| formula | symmetry | system | method | lowest zone-center optical phonon frequency (negative if imaginary) [cm⁻¹] |
|---|---|---|---|---|
| CoRhAl3 | P3m1 | - | r2SCAN | 187.4 |
| rhombohedral TaSiB2 | R-3m, no. 166 | on the lattice of TaSiC2 | PBEsol | 169.2 |